| compound | symmetry | theory | total magnetic moment per atom [μB/atom] |
|---|---|---|---|
| RbVS2 | R-3m, No. 166 | WC | 0.50 |
| C8H12Cl4N4O2V2 | P-1, No. 2 | PBEsol+SOC | 0.06 |